Calculated properties

Calculations on boron at the Σ7 (0001) twist grain boundary in hexagonal close-packed ruthenium (lowest-energy site, one solute atom per 1.33 nm²) with r²SCAN yield a minimum B-Ru distance from the solute of 2.00 Å, a Bader charge of the boron solute of -0.06 e and a V_Voronoi of the B solute of 9.4 Å^3.